First-principles data

When HgInAlO$_4$ [No. 160] is calculated with PBEsol+D3(BJ) (remark: doubtful: it includes the strain energy of another functional's geometry), the energy of formation is -1.7 eV/atom. When ordered GeTe$_{0.5}$Se$_{0.5}$ [No. 160] is calculated with GGA-PBEsol, the energy of formation is -0.2 eV/atom. When a nanosheet of ZrSe$_3$ [No. 11] (1L) is calculated with LDA (remark: doubtful: it includes the strain energy of another functional's geometry), the energy of formation is -1.1 eV/atom. When HfZr3 [P63/mmc] is calculated with PET-MAD-S 1.6 (machine-learned potential), the energy of formation is 0.0 eV/atom. When a nanosheet of Sn$_4$TeS$_5$Se$_2$ is calculated with PET-OMAD-S (machine-learned potential), the energy of formation is -0.3 eV/atom. We ran GGA-PBEsol on Fe$_3$C$_2$ [No. 139] (remark: doubtful: it includes the strain energy of another functional's geometry) and found that its energy of formation is 0.3 eV/atom. We ran PET-MAD-S 1.6 (machine-learned potential) on Pd$_2$AuCu$_3$Sn$_6$ [No. 146] and found that its energy of formation is -0.2 eV/atom. We ran GGA-PBEsol on Zr$_3$Si$_3$N$_8$ [No. 146] and found that its energy of formation is -1.2 eV/atom. When B19 MoIr is calculated with GGA-PBE, the energy of formation is -0.3 eV/atom. When CrVO4-type InPO$_4$ is calculated with MS2 (remark: doubtful: it includes the strain energy of another functional's geometry), the energy of formation is -2.0 eV/atom. We ran MACE-MPA-0+D3(BJ) (machine-learned potential) on Li4SrN2 [I41/amd] and found that its energy of formation is -0.6 eV/atom. We ran revPBE on Sc2SiGeO7 [Cm] (remark: doubtful: it includes the strain energy of another functional's geometry) and found that its energy of formation is -2.6 eV/atom. We ran GGA-PBE on WTeMoO9 [P3m1] and found that its energy of formation is -1.6 eV/atom. We ran PET-OMat-S (machine-learned potential) on ordered PdTe$_{0.5}$S$_{1.5}$ [No. 4] and found that its energy of formation is -0.1 eV/atom. We ran r²SCAN on CrB-type YGe [No. 63] (remark: doubtful: it includes the strain energy of another functional's geometry) and found that its energy of formation is -1.0 eV/atom. We ran PET-MAD-S 1.6 (machine-learned potential) on TaSiC$_2$ [No. 186] and found that its energy of formation is -0.1 eV/atom.